Calculations on Ti3NbFe (C2/m) with DFT-r2SCAN yield a largest local spin moment inside an integration sphere of 1.71 Bohr magnetons. With DFT-r2SCAN, we obtain for Au4Ge (Cmmm) an Au 5d orbital occupancy per atom of 9.7, a centroid of the occupied Au 5d PDOS (E_F = 0) of -4.57 eV, a Ge 4s orbital occupancy per atom of 1.6, a centroid of the occupied Ge 4s PDOS (E_F = 0) of -9.33 eV, a Ge 4p orbital occupancy per atom of 3.1 and a centroid of the occupied Ge 4p PDOS (E_F = 0) of -4.56 eV. With DFT-r2SCAN, we obtain for Ba2Ir12Si7 (P-6) a product of resistivity and electron mean free path along the least favourable axis of 52.1 ×10⁻¹⁶ Ω m². Calculations on Sc3ZrCu8 (P3m1) with DFT-r2SCAN yield a Re(ε) at 633 nm of -4.9 and a dielectric loss factor ε″ at 633 nm wavelength of 15. With DFT-r2SCAN, we obtain for Mn2Pd2PtCu2 (C2/m) a Mn-site μ_spin magnitude (incl. SOC) of 4.04 Bohr magnetons. Calculations on C18H14Cl2N2Pd (C2/c) with r²SCAN+rVV10 yield a m_e* of 4.80 mₑ. With DFT-r2SCAN, we obtain for PbGaNbO5 (C2/c) an average Bader charge of Pb of 1.49 e, an average Bader charge of Ga of 1.95 e, an average Bader charge of Nb of 2.91 e and an average Bader charge of O of -1.27 e. Calculations on Sm4N2S3 (C2/m) with DFT-r2SCAN yield an elastic constant C11 of 135 GPa, an elastic constant C12 of 61.4 GPa, an elastic constant C13 of 48.3 GPa, an elastic constant C22 of 165 GPa, an elastic constant C23 of 44.5 GPa and an elastic constant C33 of 129 GPa. With DFT-r2SCAN, we obtain for RhPd5Au6 (Immm) a magnetic moment per atom of 0.13 Bohr magnetons per atom. With DFT-r2SCAN, we obtain for BaAg2AuIn (Imm2) a N(E_F) with SOC of 0.37 per eV per atom. With DFT-r2SCAN, we obtain for RbScF4 (Cmcm) a mean Bader atomic volume of rubidium of 26.6 Å^3, a mean Bader atomic volume of scandium of 8.3 Å^3 and a mean Bader atomic volume of fluorine of 17.1 Å^3. Calculations on SrRh5As2 (Immm) with DFT-r2SCAN yield an average Bader charge of Sr of 1.40 e, an average Bader charge of Rh of -0.28 e and an average Bader charge of As of -0.01 e.